Calculated properties

| compound | space group | system | theory | remark | result |
|---|---|---|---|---|---|
| Cu₃Ca₂Si | R3̄m | - | HSE06 hybrid DFT | - | density of states within about 0.2 eV of the Fermi energy 0.370 states/eV per atom |
| Ta₂CuSb₃ | P4̄m2 | - | r2SCAN meta-GGA | - | density of states within about 0.2 eV of the Fermi energy 0.536 states/eV per atom |
| Pt₂TaS₃Se₃ | P3m1 | -1.6% uniaxial strain along [1-100] | rVV10 | - | density of states within about 0.2 eV of the Fermi energy 0.272 states/eV per atom; energy difference ΔE with respect to the unstrained lattice 1.910 meV per atom; applied uniaxial stress (σ > 0 for tension) -1.831 GPa |
| ZnNiIrSr | R3m | - | r2SCAN meta-GGA | - | density of states within about 0.2 eV of the Fermi energy 0.523 states/eV per atom; ⟨v_F⟩ 3.917 10⁵ m/s; Drude plasma energy ħω_p averaged over directions 3.623 eV; Drude ħω_p (ab-plane component) 4.144 eV; Drude plasma energy ħω_p along the c axis 2.245 eV; ρ_0λ averaged over transport directions 17.26 10⁻¹⁶ Ω m² |
| ordered Cd₀.₅Zn₀.₅SnTe₂ | C2/m | - | OFR2 | - | density of states within about 0.2 eV of the Fermi energy 0.273 states/eV per atom |
| Pd₂PtTi | P4/mmm | on the lattice of HfPtPd2 | DFT-LDA | doubtful: the average over energy may be far from the value at the Fermi level itself, and can even change the other way | density of states within about 0.2 eV of the Fermi energy 0.492 states/eV per atom; ⟨v_F⟩ 2.148 10⁵ m/s |
| Ti4SiCN2 | Pmm2 | on the lattice of Mo4SiCN2 | rev-vdW-DF2 | - | density of states within about 0.2 eV of the Fermi energy 0.545 states/eV per atom |
| ScPt5P | P4/mmm | - | OFR2 | - | density of states within about 0.2 eV of the Fermi energy 0.206 states/eV per atom |
| Ru₃Ti | Pm3̄m | - | optB88-vdW | - | density of states within about 0.2 eV of the Fermi energy 1.182 states/eV per atom; ⟨v_F⟩ 4.263 10⁵ m/s |
| AgCu₃Nb₆ | Amm2 | -2.25% biaxial strain in the (010) plane, other dimensions held | HSE06 hybrid DFT | - | density of states within about 0.2 eV of the Fermi energy 0.431 states/eV per atom; energy difference ΔE with respect to the unstrained lattice 20.89 meV per atom; avg. in-plane stress (+ = tension) -9.830 GPa |
| NiCuYB₂C | I4̄m2 | - | N12 | - | density of states within about 0.2 eV of the Fermi energy 0.465 states/eV per atom |
| PdSnF6 | R-3 | +0.75% biaxial strain in the (0001) plane | DFT (PBEsol) | - | density of states within about 0.2 eV of the Fermi energy 0.639 states/eV per atom; energy difference ΔE with respect to the unstrained lattice 0.014 meV per atom; avg. in-plane stress (+ = tension) 0.077 GPa |